DFT results

When W2Ni3Si (10-10) (space group No. 194) (4.1 Å thin film) is calculated with DFT (r2SCAN), the work function is 4.5 eV.

We ran DFT-PBE on PtCuAl4 (100) (space group No. 97) (9.2 Å thin film) and found that its work function is 4.2 eV.

We ran DFT-PBEsol on BaTl2 (11-20) (space group No. 194) (5.2 Å thin film) and found that its work function is 3.3 eV.

When a sheet of CuSnS2 (space group P4mm) (1 layer) is calculated with DFT (LDA) (remark: doubtful), the work function is 5.5 eV.

We ran vdW-DF-cx on Ni3Sn2Sb2 (001) (space group No. 12) (5.1 Å thin film) and found that its work function is 4.2 eV.

When a neutral antimony vacancy defect in a sheet of BiSbSe2Te (supercell of 20 atoms) is calculated with DFT (LDA) (remark: doubtful), the work function is 5.7 eV.

When the (001) surface of PdNiSi2 (space group P21/m) (5.9 Å film) is calculated with DFT (r2SCAN), the work function is 4.6 eV.

We ran vdW-DF-C09 on half-Heusler ScAuSn (110) (6.8 Å thin film) and found that its work function is 4.2 eV.

We ran DFT-PBEsol on W3Mo2 (110) (space group No. 139) (8.9 Å thin film) and found that its work function is 4.8 eV.

When Ti2CN (10-10) (space group No. 166) (4.3 Å thin film) is calculated with DFT-PBEsol, the work function is 4.0 eV.

We ran DFT-PBE on hcp gold (0001) (21.9 Å thin film) and found that its work function is 5.2 eV. When Au (Fm-3m) is measured, the work function is 5.1 eV (approximate).

When WGeSi (110) (space group No. 107) (13.9 Å thin film) is calculated with DFT-PBE, the work function is 4.4 eV.

When the (11-20) surface of TaSiC2 (space group P3m1) (6.4 Å film) is calculated with DFT (LDA), the work function is 4.2 eV.

When IrPtAl2 (110) (space group No. 123) (6.1 Å thin film) is calculated with DFT-PBE, the work function is 4.9 eV.

We ran revPBE+D3(BJ) on substitutional antimony on the sulfur site in a sheet of indium(II) sulfide (InS) (25% Sb-doped) (remark: doubtful) and found that its work function is 6.0 eV.

When a (110) slab of elemental iron (Fe) (space group No. 225) (9.6 Å thin film) is calculated with DFT-PBEsol (remark: doubtful), the work function is 4.6 eV. Experiment gives Fe (phase not stated) a work function of 4.5 eV (single crystal, (110) face, stepped surface).

When a sheet of PTaC2 (space group P3m1) (2 layers) is calculated with PBE+D3(BJ) (remark: doubtful), the work function is 5.8 eV.

We ran DFT-PBEsol on the (110) surface of NbAs (space group I41md) (4.9 Å film) and found that its work function is 4.7 eV.

We ran DFT-PBE on a (0001)-oriented slab of Re3Ni (around 9 angstroms thick, outermost nickel swapped out for platinum) and found that its work function is 5.4 eV.

We ran DFT-PBE on TaW (010) (space group No. 65) (9.3 Å thin film) and found that its work function is 4.7 eV.

When a neutral tellurium-on-phosphorus antisite defect in a sheet of AsPTe3 (supercell of 30 atoms) is calculated with DFT (LDA), the work function is 4.0 eV.

When PbCd4S5 (010) (space group No. 12) (5.8 Å thin film) is calculated with WC, the work function is 4.5 eV.

When ReSTe (001) (space group No. 216) (15.0 Å thin film) is calculated with DFT (LDA), the work function is 4.9 eV.

We ran DFT-PBE on a sheet of PbSnSe3 (remark: doubtful) and found that its work function is 5.7 eV.

When TiNbCN (110) (space group No. 123) (6.6 Å thin film) is calculated with DFT-PBE, the work function is 3.4 eV.

We ran DFT-PBEsol on PtAu3 (010) (space group No. 12) (7.1 Å thin film) and found that its work function is 5.2 eV.

We ran DFT-PBEsol on HfTaNbC3 (010) (space group No. 44) (6.7 Å thin film) and found that its work function is 3.4 eV.

We ran DFT (r2SCAN) on CoNiSi2 (110) (space group No. 25) (6.5 Å thin film) (remark: doubtful) and found that its work function is 4.9 eV.

When the (100) surface of Sc2In2AlN5 (space group C2/m) (18.3 Å film) is calculated with DFT-PBE, the work function is 4.8 eV.

We ran rev-vdW-DF2 on a 2D form of Hf2SSeTe2 (space group No. 6) (2-layer) (remark: doubtful) and found that its work function is 4.9 eV.

When BaZrFe4P4 (010) (space group No. 12) (7.7 Å thin film) is calculated with DFT-PBEsol (remark: doubtful), the work function is 3.5 eV.

We ran r2SCAN+D3(BJ) on a (001)-oriented slab of AgCuSn (around 13 angstroms thick, outermost tin swapped out for antimony) (remark: doubtful) and found that its work function is 4.3 eV.